Simulation summary

Calculations on C at the asymmetric 35.4° grain boundary (1 -4 1)/(-11 -4 5) (Σ27) in fcc Cu (lowest arrangement found, 9.83 solute atoms per nm²) with PBEsol + Landauer transport (remark: the same calculation in r2SCAN missed its lab check on pure metals' clean boundaries; the solute changed the boundary's structure; a lower structure may exist) yield a Δγ_GB (specific resistance change from the clean GB) of 0.498 fΩ m², a RA of 0.665 fΩ m², a mean reflection coefficient for electrons of 43.0 % and a G/A (Landauer) of 0.6461 ×10¹⁵ S/m².
Calculations on Ni-decorated Σ3 (111)[1-10] STGB of BCC Mo (substituting for Mo, 1.45 solute atoms per nm²) with PBEsol + Landauer transport (remark: the same calculation in r2SCAN missed its lab check on pure metals' clean boundaries) yield a Δγ_GB (specific resistance change from the clean GB) of -0.015 fΩ m², a RA of 0.755 fΩ m², a mean reflection coefficient for electrons of 48.6 % and a G/A (Landauer) of 0.6439 ×10¹⁵ S/m².